Calculated properties

Calculations on an O atom (bonded to 3 In and 1 Zn; 3.34 Å from the defect) at an O vacancy (charge 0; the missing O was bonded to 2 In and 1 Zn; nearest metals In at 1.4 Å, In at 2.1 Å, Zn at 2.2 Å, In at 3.2 Å and Zn at 3.3 Å) in amorphous In-Ga-Zn oxide (In:Ga:Zn = 5:1:3) with r2SCAN (remark: such values missed their lab check; a learned potential made the glass) yield a ¹⁷O quadrupolar coupling constant C_Q of 3.23 MHz and a quadrupole asymmetry parameter η of 0.70.

With LAK on r²SCAN geometries, we obtain for an O atom (bonded to 2 In and 1 Ga; 2.75 Å from the defect) at interstitial H (charge -1; as H on metal; nearest metals In at 1.8 Å, Ga at 2.7 Å, Zn at 2.8 Å, Ga at 3.1 Å and In at 3.3 Å) in low-density a-InGaZnO₄ (ρ = 4.75 g/cm³) (remark: such values missed their lab check; a learned potential made the glass; usually not the lowest form at this charge) a ¹⁷O quadrupolar coupling constant C_Q of 4.51 MHz.

With LAK on r²SCAN geometries, we obtain for an O atom (bonded to 3 In and 1 Zn at 1.91 to 2.33 Å) in amorphous In-Ga-Zn oxide (In:Ga:Zn = 3:2:1) (defect-free, quenched sample 2) (remark: such values missed their lab check; a learned potential made the glass) a ¹⁷O quadrupolar coupling constant C_Q of -1.88 MHz.

Calculations on an O atom (neighbours Zn at 1.99 Å (which has 4 O), Zn at 2.04 Å (5 O), Zn at 2.05 Å (5 O), In at 2.14 Å (5 O); 3.56 Å from the defect) at an O vacancy (charge 0; the missing O was bonded to 2 In and 2 Zn; nearest metals In at 1.7 Å, Zn at 2.3 Å, In at 2.5 Å, Zn at 2.6 Å and Zn at 3.1 Å) in amorphous In-Zn oxide (In:Zn = 1:3) with LAK on r²SCAN geometries (remark: such values missed their lab check; a learned potential made the glass; it may ionize in a larger cell; includes a lasting rearrangement of the glass) yield a ¹⁷O quadrupolar coupling constant C_Q of 1.83 MHz and a quadrupole asymmetry parameter η of 0.51.